PET-OMAD-S (machine-learned potential) gives GaAlP$_2$ (R3m) a mean lattice thermal conductivity at 300 K of 44.51 W/(m K), a lattice thermal conductivity across the c axis at 300 K of 47.37 W/(m K), a lattice thermal conductivity along the c axis at 300 K of 38.80 W/(m K) and a mean lattice thermal conductivity at 300 K with a single isotope of each element of 45.54 W/(m K).
LDA gives CsRbK$_2$I$_4$ (P2/m) (pressurized to 4 GPa) a volume of 36.9 Å³ per atom.
HSE06 gives Be$_3$CdZn$_2$S$_6$ (P3m1) a calculated band gap of 3.02 eV.
r²SCAN predicts that ScAgTe$_2$ (P3m1) has a lowest optical phonon at the zone centre (negative if imaginary) of 54.05 cm⁻¹.
optB86b-vdW predicts that PdNO$_2$F$_6$ (Cmmm) (pressurized to 1.5 GPa) has a density of states within about 0.2 eV of the Fermi level of 0.640 states/eV per atom, a spin polarisation near the Fermi level of -57.10 % and a largest spin moment on one atom of 0.363 μB.
optB88-vdW gives RbCdSbBr₃Cl₃ (P1, triclinic) (remark: doubtful) a mean electron effective mass of 1.10 electron masses.
PET-OMat-S (machine-learned potential) predicts that AgCuCdSnSe$_4$ (I$\bar{4}$) has a shear modulus (Hill average) of 15.94 GPa, a Young's modulus (Hill average) of 43.10 GPa, an elastic constant C11 of 61.50 GPa, an elastic constant C12 of 43.59 GPa, an elastic constant C13 of 41.65 GPa and an elastic constant C33 of 59.92 GPa.
SevenNet-l3i5 (machine-learned potential) predicts that Rh$_3$Sn (I4/mmm) ((100) plane strained biaxially by -1%) has a lowest optical phonon at the zone centre (negative if imaginary) of 103.0 cm⁻¹.
MACE-MPA-0 (machine-learned potential) gives Sr$_2$CaAl (P4mm) an elastic constant C44 of 15.96 GPa, a Poisson's ratio (Hill average) of 0.226, a longitudinal speed of sound in a polycrystal of 3.879 km/s, a transverse speed of sound in a polycrystal of 2.308 km/s and an elastic Debye temperature of 224.6 K.
PBEsol+D3(BJ) gives Ba$_2$AgCu (R3m) (remark: doubtful: it includes the strain energy of another functional's geometry) a formation energy of 0.02 eV per atom.
N12 predicts that BaGa$_3$Al$_4$ (P4/mmm) has a volume of 20.1 Å³ per atom.
r²SCAN+D3(BJ) gives CdGa2HfO6 (P-3m1) a formation energy of -2.34 eV per atom.
In experiments on Rb2TiCl6 (Fm-3m), the formation enthalpy is -1767 kJ/mol. PBEsol+SOC gives vacancy-ordered double perovskite Rb$_2$TiCl$_6$ a formation energy of -1.89 eV per atom.
rVV10 gives KRh$_2$P$_2$ (I4/mmm) a density of states within about 0.2 eV of the Fermi level of 0.345 states/eV per atom.
r²SCAN predicts that Ca$_2$MgAsSb (Cmc2$_1$) (remark: without LO-TO splitting) has a highest zone-center phonon frequency of 282 cm⁻¹.
HSE06 predicts that CsHBrI (Pm) has a calculated smallest direct gap of 4.937 eV.
optB88-vdW predicts that Cu$_2$ZnHfS$_4$ (I$\bar{4}$2m) has a lowest optical phonon at the zone centre (negative if imaginary) of 48.54 cm⁻¹.
SevenNet-l3i5 (machine-learned potential) gives BaLaZn$_2$Si$_2$ (P$\bar{3}$m1) ((0001) plane strained biaxially by +1%) a volume of 24.9 Å³ per atom.
r²SCAN0 gives SnGe2Si5 (P-42m) (-1% uniaxial strain along [001]) a calculated band gap of 1.32 eV.
MACE-MPA-0 (machine-learned potential) predicts that AgH$_3$N$_3$C$_3$O$_3$Cl (R3m) has a formation energy of -0.75 eV per atom.
HSE06 gives Ag$_4$SnSb (P4mm) a volume of 20.9 Å³ per atom.
Stillinger-Weber (force field) gives CdHgSTe (Pmm2) ((001) plane strained biaxially by -0.8%) a volume of 28.8 Å³ per atom.
mBEEF predicts that Zr4SiSn (I422) (remark: doubtful: it includes the strain energy of another functional's geometry) has a formation energy of -0.61 eV per atom.
HSE06 gives NbIrNiZn (I$\bar{4}$m2) a calculated band gap of 0.00 eV.